First-principles data

Formula & Symmetry & System & Theory & Result & expt. \\
\hline
NbSiC$_2$ & #160 & - & GGA-PBE & density of states N(E) averaged over approximately E$_F$ ± 0.4 eV 0.409 states/eV per atom & - \\
B2NP & Cm & neutral N interstitial, 36-atom cell, from the pure elements & PET-OMat-S (machine-learned potential) & formation enthalpy 1.86 eV & - \\
ZrSnS$_4$ & #10 & - & PBE+D3(BJ) & lowest zone-center optical phonon frequency (negative if imaginary) 39.85 cm⁻¹ & - \\
hexagonal ZnS(10$\bar{1}$0) slab & - & 9.8 Å thick film & HSE06@PBE & E$_{vac}$ − E$_{CBM}$ 3.32 eV & ZnS (phase not stated): electron affinity = 3.9 eV (300 K) \\